Calculated properties

Q: What does DFT (LDA) give for Al3Cu2 (space group #164) (remark: doubtful: it includes the strain energy of another functional's geometry)?
A: The formation energy is -0.20 eV/atom.

Q: What does DFT-PBEsol give for Zr3TiAu4Al4 (space group C2/m)?
A: The Poisson's ratio (Hill average) is 0.324, the longitudinal speed of sound in a polycrystal is 4.611 km/s, the transverse speed of sound in a polycrystal is 2.351 km/s and the elastic Debye temperature is 302.4 K.

Task: estimate the PET-OMat-S (machine-learned potential) result for ordered Sc0.375In0.375Al0.125Ga0.125N (space group #10).
Answer: transverse speed of sound in a polycrystal 3.914 km/s and elastic Debye temperature 574.4 K

Task: estimate the optB86b-vdW result for AuNSr2 (space group #160).
Answer: calculated smallest direct gap 0.838 eV

Q: What does DFT-PBEsol give for CaMgSe2 (space group #12)?
A: The hole mass (harmonic mean over directions) is 0.389 m_e, the shear modulus (Hill average) is 12.47 GPa, the Young's modulus (Hill average) is 34.21 GPa, the highest zone-centre vibration of the computed cell is 281.4 cm⁻¹, the Poisson's ratio (Hill average) is 0.371 and the longitudinal speed of sound in a polycrystal is 4.261 km/s.

Task: estimate the r2SCAN+rVV10+SOC result for ordered Cd0.25Mg0.75O (space group #166).
Answer: volume 10.1 Å³/atom

Q: What does DFT-PBEsol give for ordered SnGe1.5Si0.5N4 (space group #160) (remark: doubtful: two programs disagree under PBEsol)?
A: The lattice thermal conductivity along the c axis at 300 K is 15.87 W/(m K).

Task: estimate the WC result for AgMg2Pt (space group #123).
Answer: lowest optical phonon at the zone centre (negative if imaginary) 94.99 cm⁻¹